{"formula": "La2HfO5", "sg": "Pnma", "xc": "r2SCAN shifted to the HSE06 gap", "refractive index at long wavelengths": 1.99, "electronic permittivity": 3.96, "refractive index at 589 nm": 2.02, "birefringence at long wavelengths": 0.016, "birefringence at 589 nm": 0.016, "Abbe number": 41}
{"formula": "Y6Ni2Rh", "sg": "Immm", "xc": "DFT-r2SCAN", "nearest neighbours (Ni–Ni) [Å]": 2.21, "nearest neighbours (Y–Ni) [Å]": 2.68, "nearest neighbours (Y–Rh) [Å]": 2.87}